First-principles data

DFT-PBEsol gives the point defect Cu_i× in ZrMgSi2O7 (C2, monoclinic) (33 atoms/cell) a total spin magnetic moment of the cell of 0.926 μB and a highest spin magnetic moment among all atomic sites of 0.397 μB.
LDA+U predicts that the point defect K_Ba in NiBa3O4 (R-3c, rhombohedral) (1 of 12 replaced) has a total spin magnetic moment of the cell of 8.998 μB and a highest spin magnetic moment among all atomic sites of 1.575 μB.
r2SCAN+rVV10 gives the point defect Vac_N× in VNCl4 (P-1, triclinic) (36 atoms/cell) a total spin magnetic moment of the cell of 1 μB and a highest spin magnetic moment among all atomic sites of 0.970 μB.
TM predicts that the point defect V_H× (site 1 of 3) in KH3O2 (P21/c, monoclinic) (24 atoms/cell) has a total spin magnetic moment of the cell of 1 μB and a highest spin magnetic moment among all atomic sites of 0.471 μB.